Task: estimate the PET-OMat-S (machine-learned potential) result for PtCuZn [I4mm].
Answer: Hill shear modulus 46.34 GPa, polycrystalline Young's modulus (Hill) 126.5 GPa, elastic tensor component C11 206.1 GPa, elastic tensor component C12 126.3 GPa, elastic tensor component C13 148.1 GPa and elastic tensor component C33 159.2 GPa

Task: estimate the HSE12s+SOC result for NbW2VC4 [Cmm2].
Answer: density of states within about 0.2 eV of the Fermi energy 0.467 states/eV per atom

Task: estimate the r2SCAN+SOC result for Ba4N2FBr [R-3m].
Answer: V/N 26.0 Å^3/atom

Q: What does GGA-PBEsol give for LaAgSi [I41md] ((001) biaxial strain, ε_∥ = +2.4%, ε_⊥ = 0)?
A: The density of states within about 0.2 eV of the Fermi energy is 0.830 states/eV per atom, the strain energy per atom is 14.04 meV/atom and the average in-plane normal stress (+ tensile, − compressive) is 3.848 GPa.